compound, symmetry, case, method, result, experimental value
tetragonal YAg2Zn2, No. 139, "(110) biaxial strain, ε = -1.2%", HSEsol, "density of states within about 0.2 eV of the Fermi level 0.433 states/eV per atom; energy relative to the unstrained cell 3.017 meV/atom; mean in-plane stress, positive in tension -2.137 GPa", -
tetragonal MnZn2CoSe4, No. 111, -, PBEsol+SOC, "density of states within about 0.2 eV of the Fermi level 0.685 states/eV per atom; largest spin moment on one atom 3.996 μB; largest orbital moment on one atom, in size 0.229 μB", -
orthorhombic HfTiPd2W2, No. 44, -, r²SCAN, density of states within about 0.2 eV of the Fermi level 0.945 states/eV per atom, -
MnCo3Ga4, P4/mmm, +1% uniaxial strain along [001], PBEsol+SOC, "density of states within about 0.2 eV of the Fermi level 0.570 states/eV per atom; largest spin moment on one atom 2.518 μB; largest orbital moment on one atom, in size 0.026 μB", -
rhombohedral Ti3C2, No. 160, -, PBEsol, "density of states within about 0.2 eV of the Fermi level 0.629 states/eV per atom; Drude plasma energy (mean over directions) 2.478 eV; Drude plasma energy (in the basal plane) 2.732 eV; Drude plasma energy (along c) 1.871 eV; resistivity times mean free path, ρλ (mean over directions) 22.13 10⁻¹⁶ Ω m²; resistivity times mean free path, ρλ (in the basal plane) 18.93 10⁻¹⁶ Ω m²", -
TiNbAl4, Amm2, -, r²SCAN, "density of states within about 0.2 eV of the Fermi level 0.386 states/eV per atom; Drude plasma energy (mean over directions) 4.179 eV; resistivity times mean free path, ρλ (mean over directions) 16.06 10⁻¹⁶ Ω m²", -
tetragonal YTaAl, No. 129, -, optB88-vdW, density of states within about 0.2 eV of the Fermi level 0.832 states/eV per atom, -
tetragonal Ti2Pd2Zn2InAl, No. 115, -, optB88-vdW, density of states within about 0.2 eV of the Fermi level 0.503 states/eV per atom, -
hexagonal SrZn5, No. 191, with the lattice vectors of SrPt5, PBEsol, density of states within about 0.2 eV of the Fermi level 0.366 states/eV per atom, -
trigonal Ba2YS3, No. 164, -, TPSS, density of states within about 0.2 eV of the Fermi level 0.297 states/eV per atom, -
MgYPt2, Fm-3m, -, HSE06, density of states within about 0.2 eV of the Fermi level 0.348 states/eV per atom; mean Fermi velocity 9.796 10⁵ m/s, -
hexagonal Zr2TiN, No. 194, -, LDA, density of states within about 0.2 eV of the Fermi level 0.999 states/eV per atom, -
tetragonal WPtAu, No. 107, -, vdW-DF3-opt1, density of states within about 0.2 eV of the Fermi level 0.524 states/eV per atom; mean Fermi velocity 5.730 10⁵ m/s, -
orthorhombic Y2Si3Al3, No. 47, with the lattice vectors of Y2Ga3Al3, LDA (VWN), density of states within about 0.2 eV of the Fermi level 0.469 states/eV per atom, -
Heusler MnCo2Si, -, "(110) biaxial strain, ε = +1.5%", r²SCAN, "density of states within about 0.2 eV of the Fermi level 0.288 states/eV per atom; mean Fermi velocity 5.520 10⁵ m/s; spin polarisation near the Fermi level 97.12 %; largest spin moment on one atom 3.177 μB; energy relative to the unstrained cell 6.917 meV/atom; mean in-plane stress, positive in tension 6.571 GPa", "unstrained MnCo2Si (Heusler, Fm-3m): ordered moment = 3.57 μB (for Mn)"
monoclinic Ta2V2CN3, No. 6, -, HSE06, density of states within about 0.2 eV of the Fermi level 0.424 states/eV per atom, -